According to r2SCAN+rVV10, CoTa<sub>2</sub>S<sub>6</sub> (C2/m) has a net magnetic moment μ of 0.00 μB per atom.
At the r2SCAN+rVV10 level, Y6As5S (P3112) shows a net magnetic moment μ of 0.00 μB per atom.
According to r²SCAN, BaIn<sub>2</sub>O<sub>4</sub> (P2<sub>1</sub>/m) has a net magnetic moment μ of 0.00 μB per atom.
At the r²SCAN level, BaMg<sub>2</sub>Te<sub>3</sub> (Pmn2<sub>1</sub>) shows a net magnetic moment μ of 0.00 μB per atom.
According to r²SCAN, Rh<sub>2</sub>GaB (P-3m1) has a net magnetic moment μ of 0.00 μB per atom.
At the GGA-PBEsol level, Zr<sub>2</sub>Nb<sub>4</sub>Mn<sub>7</sub> (R-3m) shows a net magnetic moment μ of 0.00 μB per atom.
According to r²SCAN, epsilon-FeSi-type NiSi has a net magnetic moment μ of 0.00 μB per atom.
At the r²SCAN level, Ti<sub>2</sub>Zn<sub>3</sub>Si (C2/c) (remark: the magnetic order is undecided) shows a net magnetic moment μ of 0.02 μB per atom.
According to r²SCAN, LiBe<sub>4</sub>H<sub>3</sub>(BH<sub>4</sub>)<sub>6</sub> (P4<sub>2</sub>) has a net magnetic moment μ of 0.00 μB per atom.
At the r2SCAN+rVV10 level, SrSiN<sub>2</sub> (P2<sub>1</sub>/c) shows a net magnetic moment μ of 0.00 μB per atom.
According to r2SCAN+rVV10, RhAs<sub>4</sub> (P2<sub>1</sub>/c) has a net magnetic moment μ of 0.00 μB per atom.
At the r2SCAN+rVV10 level, SiTe<sub>2</sub>Se<sub>2</sub> (Pca2<sub>1</sub>) shows a net magnetic moment μ of 0.00 μB per atom.
According to r2SCAN+rVV10, Cs<sub>7</sub>KTl<sub>4</sub>Mn<sub>4</sub>Br<sub>12</sub>Cl<sub>12</sub> (C2) has a net magnetic moment μ of 0.00 μB per atom.
According to r²SCAN, Mn4OsIr2Ga (I4/mmm) has a net magnetic moment μ of 0.00 μB per atom.
At the r²SCAN level, Cs<sub>3</sub>SI (Pnma) shows a net magnetic moment μ of 0.00 μB per atom.
According to r²SCAN, Rh<sub>3</sub>F<sub>4</sub> (P1) (remark: the magnetic order is undecided) has a net magnetic moment μ of 0.03 μB per atom.